Computed values

Hydrogen trapped by the nitrogen vacancy in Ti2N in P4_2/mnm, tetragonal (H next to 6 Ti) was studied in DFT (r2SCAN), where its lowest of the three local vibrational mode energies of H (host atoms fixed) equals 86 meV, its H LVM energy (middle of 3 modes, fixed host) equals 97 meV and its highest of the three localised-mode energies of hydrogen (frozen host) equals 154 meV.

Within r2SCAN+rVV10, a loss peak (mostly the Si-H stretch of SiH bonded to three Si) in the infrared difference spectrum (after less before, reacting groups only, field normal to the surface, 20 cm-1 line width) of the step BH3(g) → BH2* + H* (at two bonded surface atoms (bare Si and bare Si)) on otherwise H-covered Si(110) (1.3 nm² cell) (remark: not checked against measurements; this method's intensities are noisy on Si and Ge, and weak ones by twofold or more; the product may have lower forms) is found to have an I_IR lost per cell (one line of equal height) of 16 km/mol.